Calculations on HfNTe in Pmmn, orthorhombic with r²SCAN+rVV10 yield a width of hyperbolic range of 2.14 eV and a mean interband ε2 from 800 to 2500 nm of 0.98.

With r²SCAN, we obtain for Mg2Rh4AlSi in P4/mmm, tetragonal an interband ε2 (3 eV) of 9.5 and an interband ε2 (5 eV) of 5.2.

Calculations on Li4In3RhO8 in R-3m, rhombohedral with r²SCAN yield an electrons per atom (filled shells, In 5s) of 0.6, a band centre from the valence band top (filled shells, In 5s) of -5.67 eV, an electrons per atom (filled shells, In 5p) of 0.7, a band centre from the valence band top (filled shells, In 5p) of -4.20 eV, an electrons per atom (filled shells, Rh 4d) of 7.4 and a band centre from the valence band top (filled shells, Rh 4d) of -1.78 eV.

Calculations on MnTi2SbO8 in Cmmm with r²SCAN+U shifted to the HSE06 gap yield a refractive index at long wavelengths of 2.22, an electronic permittivity of 4.91, a refractive index at 589 nm of 2.30, a birefringence at long wavelengths of 0.216, a birefringence at 589 nm of 0.236 and an onset of direct absorption at 1 per μm of 2.83 eV.

Calculations on ScAgGaSn in Pmmm, orthorhombic with r²SCAN yield a width of hyperbolic range of 0.00 eV and a mean interband ε2 from 800 to 2500 nm of 33.

With r²SCAN shifted to the HSE06 gap, we obtain for CuFe2InSe4 in I-42m, tetragonal a refractive index at 589 nm (across c) of 3.09 and a refractive index at 589 nm (along c) of 3.19.

With r²SCAN+rVV10, we obtain for Rb2CePa2Te6 in C2/m a states at Fermi level with spin-orbit coupling of 0.60 per eV per atom.

Calculations on PbS3 in P21/m, monoclinic with r²SCAN+rVV10 yield a hole mass (at 6° from c) of 0.15 m_e, a hole mass (along b) of 0.39 m_e and a hole mass (at 6° from the normal to the bc plane) of 1.9 m_e.

Calculations on NpH4I5 in P1 with r²SCAN+rVV10 shifted to the HSE06 gap yield a calculated onset above band gap of 0.18 eV, an onset of direct absorption at 10 per μm of 2.01 eV, a direct absorption at 589 nm of 8.2 per μm and an efficiency of an ideal solar cell 0.5 μm thick by direct absorption of 22.4 %.

With r²SCAN+rVV10 shifted to the HSE06 gap, we obtain for HgAsP in R3m, rhombohedral a calculated onset above band gap of 0.70 eV, an onset of direct absorption at 10 per μm of 1.70 eV, a direct absorption at 589 nm of 45 per μm and an efficiency of an ideal solar cell 0.5 μm thick by direct absorption of 13.0 %.

Calculations on Ba6TeSe3S2 in C2/m, monoclinic with r²SCAN+rVV10 yield an electrons per atom (filled shells, Ba 5p) of 6.0, a band centre from the valence band top (filled shells, Ba 5p) of -12.15 eV, an electrons per atom (filled shells, Te 5s) of 1.8, a band centre from the valence band top (filled shells, Te 5s) of -9.08 eV, an electrons per atom (filled shells, Te 5p) of 5.4 and a band centre from the valence band top (filled shells, Te 5p) of -0.81 eV.

Calculations on Sc5Ni2Ru in I4/mcm with r²SCAN yield a mean Bader basin volume (Sc) of 12.6 Å³, a mean Bader basin volume (Ni) of 23.2 Å³ and a mean Bader basin volume (Ru) of 38.1 Å³.

With r²SCAN, we obtain for Ca3Ag4Sn4 in Immm, orthorhombic a volume of 24.2 Å³ per atom.

With r²SCAN+rVV10, we obtain for C40H26Br2 in C2, monoclinic a mean Bader charge (C) of -0.03 e, a mean Bader charge (H) of 0.06 e and a mean Bader charge (Br) of -0.09 e.

Calculations on Ti3Al in P63/mmc with r²SCAN yield an absorption of a small sphere in water (400 to 700 nm) of 13 μm²/μm³ and an absorption of a small sphere in water (700 to 1350 nm) of 4.9 μm²/μm³.

Calculations on Sr2CaIrO6 in Fm-3m with r²SCAN yield an electron effective mass of 0.85 electron masses.

With r²SCAN, we obtain for Ba2NiRhGa6 in R-3m, rhombohedral a nearest neighbours (Ni–Ga) of 2.43 Å, a nearest neighbours (Rh–Ga) of 2.45 Å and a nearest neighbours (Ba–Ga) of 3.44 Å.

With r²SCAN, we obtain for Zr6ZnGa5 in Immm, orthorhombic a unscreened plasma energy of free electrons of 4.97 eV, a least unscreened plasma energy over polarisations of 3.96 eV, a lowest plasmon of 15.99 eV, a sunlight absorbed by an opaque piece of 44 %, a daylight through a 10 nm film of 26 % and a width of hyperbolic range of 0.00 eV.

With r²SCAN+rVV10, we obtain for CsCdIBr2 in P21/m, monoclinic an energy above hull of 53 meV/atom, a cohesive energy of 2.64 eV/atom, a density of 4.58 g/cm³ and a formation energy with spin-orbit coupling of -1.326 eV/atom.

With r²SCAN, we obtain for C15 ZrMo2 a reflectance (450 nm) of 63 %, a reflectance (550 nm) of 65 %, a reflectance (633 nm) of 64 % and a reflectance (650 nm) of 64 %.

With r²SCAN, we obtain for Cs4Ag3CaF12 in Im-3m, cubic a states at the Fermi level of 0.13 per eV per atom.

Calculations on CaLaNiCu in Amm2, orthorhombic with r²SCAN yield a reflectance (450 nm) of 53 %, a reflectance (550 nm) of 56 %, a reflectance (633 nm) of 54 % and a reflectance (650 nm) of 55 %.

Calculations on Ba3Sr3Sb2P4 in P-62m, hexagonal with r²SCAN+rVV10 yield an electron density of states mass of 1.8 m_e, an effective density of conduction states at 300 K of 6.1e+19 per cm³, a distance to the next conduction band of 0.00 eV, a hole mass of 0.75 m_e, a hole density of states mass of 1.2 m_e and an effective density of valence states at 300 K of 3.3e+19 per cm³.

With r²SCAN, we obtain for La6ZnGe in I4/mmm, tetragonal (remark: elastically unstable) a density of 6.61 g/cm³.